Computed values

When Rb2Ca(SeO3)2 (R-3m) is calculated with r²SCAN, the ε_∞ (r2SCAN) is 2.83.

When PaO2F (R-3m) is calculated with r²SCAN, the ε_∞ (r2SCAN) is 4.96.